Q: What does DFT (r2SCAN) give for EuOsRhSi₂ (space group #119)?
A: The 4d orbital population per Rh atom (occupied states) is 8.4, the rhodium 4d band centre (filled states only, Fermi level at zero) is -3.16 eV, the 3p orbital population per Si atom (occupied states) is 2.7 and the silicon 3p band centre (filled states only, Fermi level at zero) is -3.72 eV.